DFT results

Q: What does r2SCAN give for tetragonal (P42/nmc) ZrO2 (clamped to the polar phase's (101) plane at +2% biaxial strain, in its own lowest orientation) (remark: not checked against measurements)?
A: The minimum pseudocubic lattice parameter is 5.087 Å, the bpc (apc ≤ bpc ≤ cpc) is 5.173 Å and the largest pseudocubic lattice parameter is 5.250 Å.

Task: estimate the r2SCAN+rVV10 result for Ga-doped m-ZrO2 (P21/c), 6.25 cat% Ga, with 1.56% compensating O vacancies (epitaxial constraint: polar phase (111), biaxial strain +3%, orientation of lowest energy for this phase, 1 SQS, Zr30Ga2O63) (remark: not checked against measurements).
Answer: minimum pseudocubic lattice parameter 4.998 Å, bpc (apc ≤ bpc ≤ cpc) 5.164 Å and largest pseudocubic lattice parameter 5.327 Å

Task: estimate the HSE06 result for monoclinic (P21/c) HfO2 with La on 12.5% and Ce on 6.25% of cation sites and compensating vacancies on 3.12% of O sites (fully relaxed Hf26La4Ce2O62 supercell, one special quasi-random structure) (remark: not checked against measurements).
Answer: minimum pseudocubic lattice parameter 5.207 Å, bpc (apc ≤ bpc ≤ cpc) 5.254 Å and largest pseudocubic lattice parameter 5.383 Å

Q: What does r2SCAN+rVV10 give for La-substituted Pbca Hf0.5Zr0.5O2 (antipolar orthorhombic), La/(all cations) = 6.25%, compensating O vacancy site fraction = 1.56% (epitaxial constraint: polar phase (001), biaxial strain +1%, orientation of lowest energy for this phase, 1 SQS, Hf15Zr15La2O63) (remark: not checked against measurements)?
A: The minimum pseudocubic lattice parameter is 5.009 Å, the bpc (apc ≤ bpc ≤ cpc) is 5.117 Å and the largest pseudocubic lattice parameter is 5.334 Å.

Task: estimate the PBEsol result for Ge-substituted Hf0.5Zr0.5O2 (monoclinic, P21/c) with a Ge cation fraction of 6.25% (epitaxial constraint: polar phase (001), biaxial strain 0%, orientation of lowest energy for this phase, 1 SQS, Hf15Zr15Ge2O64) (remark: not checked against measurements).
Answer: minimum pseudocubic lattice parameter 5.014 Å, bpc (apc ≤ bpc ≤ cpc) 5.261 Å and largest pseudocubic lattice parameter 5.267 Å

Task: estimate the r2SCAN result for Ce-substituted ZrO2 (monoclinic, P21/c) with a Ce cation fraction of 6.25% (epitaxial constraint: polar phase (111), biaxial strain +2%, orientation of lowest energy for this phase, 1 SQS, Zr30Ce2O64) (remark: not checked against measurements).
Answer: minimum pseudocubic lattice parameter 5.016 Å, bpc (apc ≤ bpc ≤ cpc) 5.173 Å and largest pseudocubic lattice parameter 5.373 Å

Task: estimate the PBEsol result for the tetragonal (P42/nmc) phase of Hf0.5Zr0.5O2 doped with Ni on 6.25% of cation sites, with 3.12% of the O sites vacant for charge compensation (fully relaxed Hf15Zr15Ni2O62 supercell, one special quasi-random structure) (remark: not checked against measurements).
Answer: minimum pseudocubic lattice parameter 5.053 Å, bpc (apc ≤ bpc ≤ cpc) 5.059 Å and largest pseudocubic lattice parameter 5.143 Å

Task: estimate the r2SCAN+rVV10 result for the tetragonal (P42/nmc) phase of Hf0.5Zr0.5O2 doped with Mg on 3.12% of cation sites, with 1.56% of the O sites vacant for charge compensation (epitaxial constraint: polar phase (111), biaxial strain +3%, orientation of lowest energy for this phase, 1 SQS, Zr16Hf15MgO63) (remark: not checked against measurements; the tetragonal cell is distorted, and is tetragonal only on average).
Answer: minimum pseudocubic lattice parameter 5.103 Å, bpc (apc ≤ bpc ≤ cpc) 5.118 Å and largest pseudocubic lattice parameter 5.238 Å